Compound; Symmetry; Case; Method; Remark; Result
clean Mo(110); -; "HfCl4 adsorbed on a full inhibitor layer of butylphosphonic acid (bound by BuPO3H2 → PC4H10O3* + ½ H2; 5.9 per nm²), less one molecule per cell,, 1.54 nm² cell"; transition-state theory on optB88-vdW//r²SCAN+rVV10; "not checked against measurements; the reference layer relaxed to a lower form; with estimated vibrations"; "log10 of the rate constant for non-dissociative desorption in s⁻¹ at 150 °C 11.5; log10 of the rate constant for non-dissociative desorption in s⁻¹ at 250 °C 12.5; log10 of the rate constant for non-dissociative desorption in s⁻¹ at 350 °C 13.1"
low-density a-InGaZnO4 model with ρ = 5.53 g·cm⁻³; -; "O atom (bonded to 1 In, 1 Ga and 2 Zn; 3.06 Å from the defect) at an O vacancy (charge 0; the missing O was bonded to 2 In and 1 Ga; nearest metals In at 1.9 Å, In at 2.0 Å, Ga at 2.9 Å, Zn at 3.9 Å and Zn at 4.0 Å)"; LAK on r²SCAN geometries; "such values missed their lab check; a learned potential made the glass"; oxygen-17 quadrupolar coupling C_Q 1.63 MHz
GaN, layered hexagonal, buckling suppressed by constraint, Lu dopant on 8.33% of cation sites; -; stress-free, one quasi-random Ga44Lu4N48 cell; HSE06 on r²SCAN+rVV10 geometries; not checked against measurements; "ΔE_VBM with respect to the wurtzite phase (aligned at anion sites) 0.64 eV; E_CBM − E_CBM(wurtzite), aligned at the anions -0.02 eV"
anatase TiO2 co-doped with 2 Al and 1 Mo on Ti sites per 8 formula units; -; lowest arrangement found, stress-free, space group Cm; r²SCAN+rVV10; not checked against measurements; "min(a, b, c) 3.738 angstrom; median of the lattice constants a, b and c 3.751 angstrom; longest unit-cell edge 9.442 angstrom; formula unit volume Vfu 33.09 Å3; largest displacement magnitude u_max from ideal positions 0.13 angstrom"
clean W(110); -; "reaction MoOCl4 → MoOCl3* + Cl* at a full inhibitor layer of 3-hexyne (bound by hexyne → C6H9* + ½ H2; 3.4 per nm²), less one molecule per cell,, 1.48 nm² cell, gas at 10 Pa"; transition-state theory on rev-vdW-DF2//r²SCAN+rVV10; "not checked against measurements; from a constrained structure, not a true saddle; its electronic state is in doubt; with estimated vibrations"; "log10(net TOF / s⁻¹) at 250 °C, without competing reactions 4.2; log10(net TOF / s⁻¹) at 400 °C, without competing reactions 4.1; log10(net TOF / s⁻¹) at 550 °C, without competing reactions 4.1"
Zr-doped zinc-blende Al0.75Sc0.25N (12.5% of cation sites) with 4.17% compensating cation vacancies; -; stress-free, one quasi-random Al28Sc12Zr6N48 cell; LDA; not checked against measurements; energy difference from the wurtzite phase, E − E_wurtzite 161.8 meV per formula unit
amorphous oxide with a metal composition of In:Ga:Zn = 1:1:4; -; "O atom (bonded to 1 In, 1 Ga and 2 Zn; 3.17 Å from the defect) at an O vacancy holding one H (charge -1; as H on metal; the missing O was bonded to 1 In and 2 Zn; nearest metals Zn at 1.9 Å, Zn at 1.9 Å, In at 2.5 Å, Zn at 3.0 Å and Ga at 3.1 Å)"; LAK on r²SCAN geometries; "such values missed their lab check; a learned potential made the glass; metals trap two of the electrons, and in HSE06 such forms are almost never as stable as charge +1; includes a lasting rearrangement of the glass"; oxygen-17 quadrupolar coupling C_Q -2.01 MHz
bare Rh(111); -; "surface Rh atom (bonded to H and 9 Rh; level with the adsorbate-free surface's top heavy atom) beside reacted Ta(NMe2)5 (split into C8H24N4Ta (on Rh) and C2H6N (on Rh)), coverage 1.01 per nm²"; r²SCAN ΔSCF on r²SCAN+rVV10 geometries; "its lab check passed, but had no case like this; other products may be lower"; "Rh 3d5/2 binding energy (referenced to the Fermi level, calibrated to one measured line) 306.85 eV; Rh 3d5/2 core-level shift with respect to the substrate line -0.37 eV; ΔBE_initial(Rh 3d5/2) vs. substrate peak -0.44 eV; Rh 3d5/2 XPS shift due to final-state effects, measured from the substrate's own peak 0.07 eV"
nitrogen-on-oxygen substitutional defect in amorphous indium-gallium-zinc oxide (In:Ga:Zn molar ratio of 2:1:1); -; mean over sites; DD-PBE0; "a learned potential made the glass; not checked against measurements, and a related check on crystals missed"; "energy change on filling the oxygen vacancy from ½N2 (charge 0 before and -1 after, Fermi level at the conduction band edge, negative if favourable) 0.08 eV; energy change on filling the oxygen vacancy from ½N2 (charge +2 before and -1 after, Fermi level at the conduction band edge, negative if favourable) -0.73 eV"
zirconium; P63/mmc; O_i, under 1 bar each of H2O and H2, if no compound forms; RPBE on rescaled r²SCAN geometries; "the same calculation in r2SCAN missed its lab check on heats of solution; beyond the dilute limit, so only a formal value"; "log10 of the oxygen solubility (atoms per host atom) at 100 °C 36.9; log10 of the oxygen solubility (atoms per host atom) at 400 °C 19.6; log10 of the oxygen solubility (atoms per host atom) at 800 °C 11.7"
fluorinated monoclinic ZrO2(001), with 7.5 bridging F per nm², after adsorbing 3.7 HF per nm²; -; removal of one surface atom as H2O(g), 1.07 nm² cell; r²SCAN+rVV10; "not checked against measurements; an upper bound"; energy cost of removal at the easiest site found, with any ligands abstracted from the surface 2.20 eV
BH2F adsorbate on Ru(0001); -; -; r²SCAN+rVV10//rev-vdW-DF2; "the same calculation in rev-vdW-DF2 missed its lab check on binding energies; a bond is so stretched that an adsorbate may be little more than its pieces"; "free energy of adsorption with harmonic vibrational contributions at 200 °C and 10 Pa -1.47 eV; free energy of adsorption with harmonic vibrational contributions at 300 °C and 10 Pa -1.23 eV; free energy of adsorption with harmonic vibrational contributions at 400 °C and 10 Pa -1.00 eV"